According to r2SCAN + SOC + Boltzmann transport with a constant relaxation time, filled skutterudite Ru4LaSb12 (at the r2SCAN equilibrium geometry) (remark: the same calculation in r2SCAN missed its lab check on Hall coefficients for a constant mean free path) has an ordinary R_H (295 K, B → 0) of 20.5 ×10⁻¹⁰ m³/C.
According to r2SCAN + SOC + Boltzmann transport with a constant mean free path, Sn2AgLi2 [I41/amd, No. 141] (at the r2SCAN equilibrium geometry) (remark: the same calculation in r2SCAN missed its lab check) has an ordinary low-field Hall coefficient R_H for B ∥ a at 295 K (negative for electrons) of 8.40 ×10⁻¹⁰ m³/C, an ordinary Hall resistivity per unit field ρ_H/B at 295 K for weak B along c (negative for electron-like conduction) of 2.94 ×10⁻¹⁰ m³/C and a low-field ordinary Hall constant at 295 K, averaged over field directions (positive if hole-like) of 6.58 ×10⁻¹⁰ m³/C.
At the r2SCAN + SOC + Boltzmann transport with a constant mean free path level, SrHg3 [P63/mmc] (r2SCAN structure) (remark: the same calculation in r2SCAN missed its lab check; a component's sign depends on the scattering that is assumed) shows an ordinary low-field Hall coefficient R_H for B ∥ a at 295 K (negative for electrons) of -3.87 ×10⁻¹⁰ m³/C, an ordinary Hall resistivity per unit field ρ_H/B at 295 K for weak B along c (negative for electron-like conduction) of 1.67 ×10⁻¹⁰ m³/C and a low-field ordinary Hall constant at 295 K, averaged over field directions (positive if hole-like) of -2.02 ×10⁻¹⁰ m³/C.
According to LAK + Boltzmann transport with a constant relaxation time, Al6Fe [Cmcm, No. 63] (r2SCAN cell and atomic positions, with c > a > b) (remark: the same calculation in r2SCAN missed its lab check on Hall coefficients for a constant mean free path; a component's sign depends on the scattering that is assumed; so anisotropic that a polycrystal's value can lie far from the mean) has an ordinary low-field Hall coefficient R_H for B ∥ a at 295 K (negative for electrons) of 0.038 ×10⁻¹⁰ m³/C, an ordinary low-field Hall coefficient R_H for B ∥ b at 295 K (negative for electrons) of 4.61 ×10⁻¹⁰ m³/C, an ordinary Hall resistivity per unit field ρ_H/B at 295 K for weak B along c (negative for electron-like conduction) of 23.6 ×10⁻¹⁰ m³/C and a low-field ordinary Hall constant at 295 K, averaged over field directions (positive if hole-like) of 9.43 ×10⁻¹⁰ m³/C.
At the HSE06 + Boltzmann transport with a constant mean free path level, MgZn2-type Au2K (at the r2SCAN equilibrium geometry) (remark: the same calculation in r2SCAN missed its lab check) shows an ordinary low-field Hall coefficient R_H for B ∥ a at 295 K (negative for electrons) of -0.693 ×10⁻¹⁰ m³/C, an ordinary Hall resistivity per unit field ρ_H/B at 295 K for weak B along c (negative for electron-like conduction) of -5.20 ×10⁻¹⁰ m³/C and a low-field ordinary Hall constant at 295 K, averaged over field directions (positive if hole-like) of -2.19 ×10⁻¹⁰ m³/C.
According to PBEsol + Boltzmann transport with a constant mean free path, Ir2LaAs2 [P4/nmm, No. 129] (at the r2SCAN equilibrium geometry) (remark: the same calculation in r2SCAN missed its lab check) has an ordinary low-field Hall coefficient R_H for B ∥ a at 295 K (negative for electrons) of 0.966 ×10⁻¹⁰ m³/C, an ordinary Hall resistivity per unit field ρ_H/B at 295 K for weak B along c (negative for electron-like conduction) of 4.75 ×10⁻¹⁰ m³/C and a low-field ordinary Hall constant at 295 K, averaged over field directions (positive if hole-like) of 2.23 ×10⁻¹⁰ m³/C.
At the HSE06 + Boltzmann transport with a constant mean free path level, CaPtIn2 [Cmcm] (r2SCAN structure, axes a < c < b) (remark: the same calculation in r2SCAN missed its lab check) shows an ordinary low-field Hall coefficient R_H for B ∥ a at 295 K (negative for electrons) of 0.221 ×10⁻¹⁰ m³/C, an ordinary low-field Hall coefficient R_H for B ∥ b at 295 K (negative for electrons) of 2.71 ×10⁻¹⁰ m³/C, an ordinary Hall resistivity per unit field ρ_H/B at 295 K for weak B along c (negative for electron-like conduction) of -1.81 ×10⁻¹⁰ m³/C and a low-field ordinary Hall constant at 295 K, averaged over field directions (positive if hole-like) of 0.373 ×10⁻¹⁰ m³/C.
At the r2SCAN + SOC + Boltzmann transport with a constant mean free path level, YNiGe2 [Cmcm] (r2SCAN structure, axes a < c < b) (remark: the same calculation in r2SCAN missed its lab check; a component's sign depends on the scattering that is assumed) shows an ordinary low-field Hall coefficient R_H for B ∥ a at 295 K (negative for electrons) of 5.46 ×10⁻¹⁰ m³/C, an ordinary low-field Hall coefficient R_H for B ∥ b at 295 K (negative for electrons) of 2.21 ×10⁻¹⁰ m³/C, an ordinary Hall resistivity per unit field ρ_H/B at 295 K for weak B along c (negative for electron-like conduction) of -0.111 ×10⁻¹⁰ m³/C and a low-field ordinary Hall constant at 295 K, averaged over field directions (positive if hole-like) of 2.52 ×10⁻¹⁰ m³/C.
At the HSE06 + Boltzmann transport with a constant relaxation time level, PtZrSi [Pnma, No. 62] (r2SCAN cell and atomic positions, with c > a > b) (remark: the same calculation in r2SCAN missed its lab check on Hall coefficients for a constant mean free path; its Fermi surface is small, so slight doping could change this greatly; the mean Hall coefficient's sign depends on the scattering that is assumed) shows an ordinary low-field Hall coefficient R_H for B ∥ a at 295 K (negative for electrons) of -205 ×10⁻¹⁰ m³/C, an ordinary low-field Hall coefficient R_H for B ∥ b at 295 K (negative for electrons) of 49.0 ×10⁻¹⁰ m³/C, an ordinary Hall resistivity per unit field ρ_H/B at 295 K for weak B along c (negative for electron-like conduction) of 45.8 ×10⁻¹⁰ m³/C and a low-field ordinary Hall constant at 295 K, averaged over field directions (positive if hole-like) of -36.6 ×10⁻¹⁰ m³/C.
At the r2SCAN + SOC + Boltzmann transport with a constant relaxation time level, Rh2Ge [Pnma] (r2SCAN structure, axes b < a < c) (remark: the same calculation in r2SCAN missed its lab check on Hall coefficients for a constant mean free path) shows an ordinary low-field Hall coefficient R_H for B ∥ a at 295 K (negative for electrons) of 1.94 ×10⁻¹⁰ m³/C, an ordinary low-field Hall coefficient R_H for B ∥ b at 295 K (negative for electrons) of -1.51 ×10⁻¹⁰ m³/C, an ordinary Hall resistivity per unit field ρ_H/B at 295 K for weak B along c (negative for electron-like conduction) of -4.47 ×10⁻¹⁰ m³/C and a low-field ordinary Hall constant at 295 K, averaged over field directions (positive if hole-like) of -1.35 ×10⁻¹⁰ m³/C.
According to HSE06 + Boltzmann transport with a constant mean free path, AuNi3Si6 [R-3m, No. 166] (at the r2SCAN equilibrium geometry) (remark: the same calculation in r2SCAN missed its lab check; so anisotropic that a polycrystal's value can lie far from the mean) has an ordinary low-field Hall coefficient R_H for B ∥ a at 295 K (negative for electrons) of 1.81 ×10⁻¹⁰ m³/C, an ordinary Hall resistivity per unit field ρ_H/B at 295 K for weak B along c (negative for electron-like conduction) of 2.28 ×10⁻¹⁰ m³/C and a low-field ordinary Hall constant at 295 K, averaged over field directions (positive if hole-like) of 1.97 ×10⁻¹⁰ m³/C.
According to r2SCAN + SOC + Boltzmann transport with a constant mean free path, cubic rhenium(VI) oxide (at the r2SCAN equilibrium geometry) (remark: the same calculation in r2SCAN missed its lab check) has an ordinary R_H (295 K, B → 0) of -2.46 ×10⁻¹⁰ m³/C.
According to HSE06 + Boltzmann transport with a constant relaxation time, ZrSi2-type LuGe2 (r2SCAN-relaxed structure, c < a < b) (remark: the same calculation in r2SCAN missed its lab check on Hall coefficients for a constant mean free path; so anisotropic that a polycrystal's value can lie far from the mean) has an ordinary low-field Hall coefficient R_H for B ∥ a at 295 K (negative for electrons) of 1.17 ×10⁻¹⁰ m³/C, an ordinary low-field Hall coefficient R_H for B ∥ b at 295 K (negative for electrons) of 0.028 ×10⁻¹⁰ m³/C, an ordinary Hall resistivity per unit field ρ_H/B at 295 K for weak B along c (negative for electron-like conduction) of 2.77 ×10⁻¹⁰ m³/C and a low-field ordinary Hall constant at 295 K, averaged over field directions (positive if hole-like) of 1.32 ×10⁻¹⁰ m³/C.
At the LAK + Boltzmann transport with a constant mean free path level, Rh7La2 [R-3m, No. 166] (at the r2SCAN equilibrium geometry) (remark: the same calculation in r2SCAN missed its lab check; so anisotropic that a polycrystal's value can lie far from the mean) shows an ordinary low-field Hall coefficient R_H for B ∥ a at 295 K (negative for electrons) of 0.283 ×10⁻¹⁰ m³/C, an ordinary Hall resistivity per unit field ρ_H/B at 295 K for weak B along c (negative for electron-like conduction) of 1.99 ×10⁻¹⁰ m³/C and a low-field ordinary Hall constant at 295 K, averaged over field directions (positive if hole-like) of 0.853 ×10⁻¹⁰ m³/C.
At the PBEsol + Boltzmann transport with a constant relaxation time level, Zn2CaGe2 [I4/mmm, No. 139] (at the r2SCAN equilibrium geometry) (remark: the same calculation in r2SCAN missed its lab check on Hall coefficients for a constant mean free path; a component's sign depends on the scattering that is assumed) shows an ordinary low-field Hall coefficient R_H for B ∥ a at 295 K (negative for electrons) of 4.50 ×10⁻¹⁰ m³/C, an ordinary Hall resistivity per unit field ρ_H/B at 295 K for weak B along c (negative for electron-like conduction) of 0.299 ×10⁻¹⁰ m³/C and a low-field ordinary Hall constant at 295 K, averaged over field directions (positive if hole-like) of 3.10 ×10⁻¹⁰ m³/C.
According to HSE06 + Boltzmann transport with a constant relaxation time, Hf5Sn3 [P63/mcm] (r2SCAN structure) (remark: the same calculation in r2SCAN missed its lab check on Hall coefficients for a constant mean free path) has an ordinary low-field Hall coefficient R_H for B ∥ a at 295 K (negative for electrons) of 1.03 ×10⁻¹⁰ m³/C, an ordinary Hall resistivity per unit field ρ_H/B at 295 K for weak B along c (negative for electron-like conduction) of 16.3 ×10⁻¹⁰ m³/C and a low-field ordinary Hall constant at 295 K, averaged over field directions (positive if hole-like) of 6.11 ×10⁻¹⁰ m³/C.
According to r2SCAN + SOC + Boltzmann transport with a constant relaxation time, CuZrSi [Pnma, No. 62] (r2SCAN cell and atomic positions, with c > a > b) (remark: the same calculation in r2SCAN missed its lab check on Hall coefficients for a constant mean free path) has an ordinary low-field Hall coefficient R_H for B ∥ a at 295 K (negative for electrons) of 4.18 ×10⁻¹⁰ m³/C, an ordinary low-field Hall coefficient R_H for B ∥ b at 295 K (negative for electrons) of 4.27 ×10⁻¹⁰ m³/C, an ordinary Hall resistivity per unit field ρ_H/B at 295 K for weak B along c (negative for electron-like conduction) of 2.67 ×10⁻¹⁰ m³/C and a low-field ordinary Hall constant at 295 K, averaged over field directions (positive if hole-like) of 3.71 ×10⁻¹⁰ m³/C.
According to PBEsol + Boltzmann transport with a constant mean free path, W2NiB2 [Immm] (r2SCAN structure, axes a < b < c) (remark: the same calculation in r2SCAN missed its lab check) has an ordinary low-field Hall coefficient R_H for B ∥ a at 295 K (negative for electrons) of 6.95 ×10⁻¹⁰ m³/C, an ordinary low-field Hall coefficient R_H for B ∥ b at 295 K (negative for electrons) of -4.70 ×10⁻¹⁰ m³/C, an ordinary Hall resistivity per unit field ρ_H/B at 295 K for weak B along c (negative for electron-like conduction) of 4.27 ×10⁻¹⁰ m³/C and a low-field ordinary Hall constant at 295 K, averaged over field directions (positive if hole-like) of 2.17 ×10⁻¹⁰ m³/C.
At the PBEsol + Boltzmann transport with a constant mean free path level, Al2Ca3Si2 [Immm, No. 71] (structure optimized with r2SCAN, axes chosen so that c > b > a) (remark: the same calculation in r2SCAN missed its lab check; a component's sign depends on the scattering that is assumed; so anisotropic that a polycrystal's value can lie far from the mean) shows an ordinary low-field Hall coefficient R_H for B ∥ a at 295 K (negative for electrons) of 2.32 ×10⁻¹⁰ m³/C, an ordinary low-field Hall coefficient R_H for B ∥ b at 295 K (negative for electrons) of -2.34 ×10⁻¹⁰ m³/C, an ordinary Hall resistivity per unit field ρ_H/B at 295 K for weak B along c (negative for electron-like conduction) of 4.34 ×10⁻¹⁰ m³/C and a low-field ordinary Hall constant at 295 K, averaged over field directions (positive if hole-like) of 1.44 ×10⁻¹⁰ m³/C.
At the LAK + Boltzmann transport with a constant relaxation time level, B19′ CuZr (structure optimized with r2SCAN, axes chosen so that c > b > a) (remark: the same calculation in r2SCAN missed its lab check on Hall coefficients for a constant mean free path; the lattice has imaginary phonons at 295 K in one or more functionals; the mean Hall coefficient's sign depends on the scattering that is assumed) shows a low-field ordinary Hall constant at 295 K, averaged over field directions (positive if hole-like) of -0.697 ×10⁻¹⁰ m³/C.
According to r2SCAN + SOC + Boltzmann transport with a constant relaxation time, T′-La2PdO4 [I4/mmm] (r2SCAN structure) (remark: the same calculation in r2SCAN missed its lab check on Hall coefficients for a constant mean free path; it has a gap, or nearly one, in some functional, so may be no metal; the mean Hall coefficient's sign depends on the scattering that is assumed; may not be converged; so anisotropic that a polycrystal's value can lie far from the mean; numerically unsure, as it hardly conducts in one direction) has an ordinary low-field Hall coefficient R_H for B ∥ a at 295 K (negative for electrons) of -0.239 ×10⁻¹⁰ m³/C, an ordinary Hall resistivity per unit field ρ_H/B at 295 K for weak B along c (negative for electron-like conduction) of -35.7 ×10⁻¹⁰ m³/C and a low-field ordinary Hall constant at 295 K, averaged over field directions (positive if hole-like) of -12.1 ×10⁻¹⁰ m³/C.
According to LAK + Boltzmann transport with a constant relaxation time, HgPd5As [P4/mmm, No. 123] (at the r2SCAN equilibrium geometry) (remark: the same calculation in r2SCAN missed its lab check on Hall coefficients for a constant mean free path; a component's sign depends on the scattering that is assumed) has an ordinary low-field Hall coefficient R_H for B ∥ a at 295 K (negative for electrons) of 0.774 ×10⁻¹⁰ m³/C, an ordinary Hall resistivity per unit field ρ_H/B at 295 K for weak B along c (negative for electron-like conduction) of -0.456 ×10⁻¹⁰ m³/C and a low-field ordinary Hall constant at 295 K, averaged over field directions (positive if hole-like) of 0.364 ×10⁻¹⁰ m³/C.
According to PBEsol + Boltzmann transport with a constant relaxation time, Al3NiY3Ge2 [P-62m, No. 189] (at the r2SCAN equilibrium geometry) (remark: the same calculation in r2SCAN missed its lab check on Hall coefficients for a constant mean free path; a component's sign depends on the scattering that is assumed) has an ordinary low-field Hall coefficient R_H for B ∥ a at 295 K (negative for electrons) of 0.350 ×10⁻¹⁰ m³/C, an ordinary Hall resistivity per unit field ρ_H/B at 295 K for weak B along c (negative for electron-like conduction) of -2.27 ×10⁻¹⁰ m³/C and a low-field ordinary Hall constant at 295 K, averaged over field directions (positive if hole-like) of -0.522 ×10⁻¹⁰ m³/C.
At the HSE06 + Boltzmann transport with a constant relaxation time level, Ga4Nb5 [P63/mcm, No. 193] (at the r2SCAN equilibrium geometry) (remark: the same calculation in r2SCAN missed its lab check on Hall coefficients for a constant mean free path; the mean Hall coefficient's sign depends on the scattering that is assumed) shows an ordinary low-field Hall coefficient R_H for B ∥ a at 295 K (negative for electrons) of 6.84 ×10⁻¹⁰ m³/C, an ordinary Hall resistivity per unit field ρ_H/B at 295 K for weak B along c (negative for electron-like conduction) of -14.7 ×10⁻¹⁰ m³/C and a low-field ordinary Hall constant at 295 K, averaged over field directions (positive if hole-like) of -0.327 ×10⁻¹⁰ m³/C.
At the r2SCAN + Boltzmann transport with a constant mean free path level, ZrRhSn [P-62c] (r2SCAN structure) (remark: this method missed its lab check; so anisotropic that a polycrystal's value can lie far from the mean) shows an ordinary low-field Hall coefficient R_H for B ∥ a at 295 K (negative for electrons) of -9.00 ×10⁻¹⁰ m³/C, an ordinary Hall resistivity per unit field ρ_H/B at 295 K for weak B along c (negative for electron-like conduction) of -20.0 ×10⁻¹⁰ m³/C and a low-field ordinary Hall constant at 295 K, averaged over field directions (positive if hole-like) of -12.7 ×10⁻¹⁰ m³/C.
According to r2SCAN + SOC + Boltzmann transport with a constant mean free path, Zr3NiO [Cmcm] (r2SCAN structure, axes a < c < b) (remark: the same calculation in r2SCAN missed its lab check; a component's sign depends on the scattering that is assumed) has an ordinary low-field Hall coefficient R_H for B ∥ a at 295 K (negative for electrons) of -1.84 ×10⁻¹⁰ m³/C, an ordinary low-field Hall coefficient R_H for B ∥ b at 295 K (negative for electrons) of -3.52 ×10⁻¹⁰ m³/C, an ordinary Hall resistivity per unit field ρ_H/B at 295 K for weak B along c (negative for electron-like conduction) of 0.576 ×10⁻¹⁰ m³/C and a low-field ordinary Hall constant at 295 K, averaged over field directions (positive if hole-like) of -1.60 ×10⁻¹⁰ m³/C.
According to r2SCAN + SOC + Boltzmann transport with a constant mean free path, alpha-ThSi2-type lanthanum digermanide (at the r2SCAN equilibrium geometry) (remark: the same calculation in r2SCAN missed its lab check) has an ordinary low-field Hall coefficient R_H for B ∥ a at 295 K (negative for electrons) of -3.34 ×10⁻¹⁰ m³/C, an ordinary Hall resistivity per unit field ρ_H/B at 295 K for weak B along c (negative for electron-like conduction) of -12.2 ×10⁻¹⁰ m³/C and a low-field ordinary Hall constant at 295 K, averaged over field directions (positive if hole-like) of -6.31 ×10⁻¹⁰ m³/C.
At the HSE06 + Boltzmann transport with a constant relaxation time level, Ga7Co2Mg3 [C2/c, No. 15] (after r2SCAN structural relaxation, unit cell with a < c < b) (remark: the same calculation in r2SCAN missed its lab check on Hall coefficients for a constant mean free path; so anisotropic that a polycrystal's value can lie far from the mean) shows a low-field ordinary Hall constant at 295 K, averaged over field directions (positive if hole-like) of 3.81 ×10⁻¹⁰ m³/C.
At the r2SCAN + Boltzmann transport with a constant relaxation time level, InCuPt2 [P4/mmm, No. 123] (at the r2SCAN equilibrium geometry) (remark: this method missed its lab check on Hall coefficients for a constant mean free path) shows an ordinary low-field Hall coefficient R_H for B ∥ a at 295 K (negative for electrons) of 2.33 ×10⁻¹⁰ m³/C, an ordinary Hall resistivity per unit field ρ_H/B at 295 K for weak B along c (negative for electron-like conduction) of 7.17 ×10⁻¹⁰ m³/C and a low-field ordinary Hall constant at 295 K, averaged over field directions (positive if hole-like) of 3.94 ×10⁻¹⁰ m³/C.
According to r2SCAN + Boltzmann transport with a constant relaxation time, rutile NbO2 [P42/mnm] (r2SCAN structure) (remark: this method missed its lab check on Hall coefficients for a constant mean free path; the lattice has imaginary phonons at 295 K in one or more functionals; so anisotropic that a polycrystal's value can lie far from the mean) has an ordinary low-field Hall coefficient R_H for B ∥ a at 295 K (negative for electrons) of -1.58 ×10⁻¹⁰ m³/C, an ordinary Hall resistivity per unit field ρ_H/B at 295 K for weak B along c (negative for electron-like conduction) of -2.24 ×10⁻¹⁰ m³/C and a low-field ordinary Hall constant at 295 K, averaged over field directions (positive if hole-like) of -1.80 ×10⁻¹⁰ m³/C.
At the r2SCAN + SOC + Boltzmann transport with a constant relaxation time level, CsCl-type RhSc (at the r2SCAN equilibrium geometry) (remark: the same calculation in r2SCAN missed its lab check on Hall coefficients for a constant mean free path) shows an ordinary R_H (295 K, B → 0) of 4.22 ×10⁻¹⁰ m³/C.
At the r2SCAN + SOC + Boltzmann transport with a constant mean free path level, Pt3Lu5 [P63/mcm, No. 193] (at the r2SCAN equilibrium geometry) (remark: the same calculation in r2SCAN missed its lab check; a component's sign depends on the scattering that is assumed) shows an ordinary low-field Hall coefficient R_H for B ∥ a at 295 K (negative for electrons) of 1.23 ×10⁻¹⁰ m³/C, an ordinary Hall resistivity per unit field ρ_H/B at 295 K for weak B along c (negative for electron-like conduction) of -4.43 ×10⁻¹⁰ m³/C and a low-field ordinary Hall constant at 295 K, averaged over field directions (positive if hole-like) of -0.657 ×10⁻¹⁰ m³/C.